unsupported 12-cation-layer (101) slab cleaved from ferroelectric o-HfO₂ (Pca21), polar axis c, bare / r2SCAN+rVV10 (remark: not checked against measurements; includes the effect of the field from its faces' net charge; it may have no barrier to the lower form; only metastable) / energy above the lowest structure found for this film 79 meV per cation